HSE06, as a correction to r²SCAN+rVV10 predicts that monoclinic Bi2WO4(TeO3)2 (001) (C2/c) has an ionization energy (HSE06) of 7.25 eV and an electron affinity χ calculated with HSE06 of 3.28 eV.
DFT (r2SCAN) gives the (11-20) surface of Zr5BSb3 (P63/mcm) a work function φ of 4.15 eV.
r²SCAN+rVV10 predicts that monoclinic Zr4AsTe5 (Cm) has an elastic shear modulus of 38 GPa and a Young modulus of 92 GPa.
DFT (r2SCAN) gives rhombohedral Sc6NpO12 (R-3) an average volume per atom of 11.8 Å^3/atom.
DFT (r2SCAN) gives trigonal LiNb2CS2 (P3m1) (without spin polarization) an average volume per atom of 15.2 Å^3/atom.
BEEF-vdW, on RPBE's structures gives orthorhombic Mn4Fe3Al (001) (Immm) a ΔE_ads of H* (DFT, BEEF-vdW) of -0.55 eV, a ΔE_ads of S* (DFT, BEEF-vdW) of -3.18 eV and a BEEF-vdW adsorption energy difference (H minus S) of 2.63 eV.
DFT (r2SCAN) predicts that D03 Ta3W (face: (1 1 0)) has a γ_(110) for the most stable termination of 2.62 J/m² and a WF of the (110) termination with the lowest surface energy of 4.88 eV.
DFT (r2SCAN) predicts that NdScSn (I4/mmm) has an average volume per atom of 28.3 Å^3/atom.
r²SCAN+U predicts that orthorhombic Ho3CoO6 (Cmc21) has a compression modulus of 152 GPa.
DFT (r2SCAN) predicts that CaCu (Cmcm) has an average vacancy-set energy of 1.16 eV.
Experiment gives Sr2Fe2O5 (Pnma) an ordered moment of 4.5 μB (for Fe, 77 K). r²SCANh gives orthorhombic Sr2Fe2O5 (Fmmm) a max. atomic moment of 3.86 μ_B, a saturation magnetisation μ_0M_s of 0.00 T and an energy advantage of parallel spin alignment over the best alternative arrangement of -193 meV per magnetic atom.
DFT (r2SCAN) gives CdPdO2 (Pmna) a net magnetic moment μ of 0.00 μB per atom.
GW (G0W0 from r²SCAN) gives B2CS (I-42d) a computed bandgap energy of 2.50 eV.
r²SCAN+rVV10 gives the neutral tellurium vacancy (V_Te) in trigonal BiSbTe2 (P3m1) a net magnetic moment of the vacancy supercell relative to the pristine supercell of 0.00 μ_B.
r²SCAN+rVV10 predicts that rhombohedral CaBi2S4 (0001) (R-3m) has a surface energy γ of 0.14 J/m².
derived from r²SCAN, and from the RPA on the lowest face (on RPBE's orbitals, with r²SCAN's relaxation) gives rhombohedral AuScO2 (R-3m) a K_Ic (Griffith, RPA) of 0.475 MPa √m.